{"formula": "4H-silver", "sg": "P6_3/mmc, #194", "case": "substitutional gallium (Ga_{Ag}) (site 2 of 2), 25% Ga doping", "xc": "r2SCAN", "D(E) averaged from about 0.4 eV below to about 0.4 eV above E_F [states/eV per atom]": 0.241}